r2SCAN meta-GGA run on GeMg₄Mn₂O₈ (I4/mmm) finished: FM stabilisation energy against the most favourable competing order = -99 meV per magnetic atom
r2SCAN meta-GGA run on As₂BaCuMn (I4̄m2) finished: FM stabilisation energy against the most favourable competing order = 81 meV per magnetic atom
r2SCAN meta-GGA run on Mn9Al (Pmc21) (remark: the magnetic order is undecided) finished: FM stabilisation energy against the most favourable competing order = -131 meV per magnetic atom
r2SCAN+U run on Mo₂NiO₇ (R3̄) (remark: the magnetic order is undecided) finished: FM stabilisation energy against the most favourable competing order = 0.0 meV per magnetic atom
r2SCAN+U run on Fe2(AsO4)(PO4) (C2) finished: FM stabilisation energy against the most favourable competing order = -12 meV per magnetic atom
r2SCAN+U run on CuMnWCl6 (P3) (remark: the magnetic order is undecided) finished: FM stabilisation energy against the most favourable competing order = -7 meV per magnetic atom
r2SCAN meta-GGA run on Mn5Fe2S8 (P-42m) finished: FM stabilisation energy against the most favourable competing order = -310 meV per magnetic atom
r2SCAN+U run on manganese dioxide (MnO₂) (Pbca) finished: FM stabilisation energy against the most favourable competing order = -20 meV per magnetic atom